Computed values

With HSE06, we obtain for the (010) facet of TaMnLaSrO$_{6}$ (Pc, #7) (outermost layer O, subsurface O and SrO, from the bulk band edges) an E$_{vac}$ − E$_{CBM}$ of 1.53 eV.
With r2SCAN, we obtain for the $\mathrm{N_{O}}$-$\mathrm{Al_{Y}}$ associate in cubic Y$_{2}$O$_{3}$ a metastable charge-state transition level (+/2+) referenced to the VBM of 1.72 eV and a metastable charge-state transition level (0/+) referenced to the VBM of 1.11 eV.